- CaCu2As2 (space group P-3m1): hybrid DFT (HSE06) electronic DOS in a window of about ±0.2 eV centered on the Fermi energy 0.446 states/eV per atom